HfPbCa₂O₆ (P2₁/m), partner: Ag(111) / r2SCAN / work of adhesion at the interface with Ag(111) calculated with the r2SCAN functional 1.09 J/m²
TaY₃O₇ (C222₁) / r2SCAN / work of adhesion at the interface with Ag(111) calculated with the r2SCAN functional 0.31 J/m²
Ca2Sb2O7 (Imma), partner: Ag(111) / r2SCAN / work of adhesion at the interface with Ag(111) calculated with the r2SCAN functional 0.73 J/m²
Ta₂BiY₂LaO₁₂ (P2/c) / r2SCAN / work of adhesion at the interface with Ag(111) calculated with the r2SCAN functional 0.66 J/m²